DFT results

compound	symmetry	functional	density [g/cc]	avg. NN distance r$_{NN}$ [Å]	unit-cell edge length a [Å]	unit-cell edge length c [Å]	mean bond length between the Cd site and its 4 nearest neighbours [Å]	observed
chalcopyrite cadmium germanium diphosphide	I$\bar{4}$2d, no. 122	DFT-PBE	4.437	2.418	5.804	10.98	2.582	density 4.48 g/cm³ (chalcopyrite), a = 5.741, c = 10.775 Å (chalcopyrite, 298 K)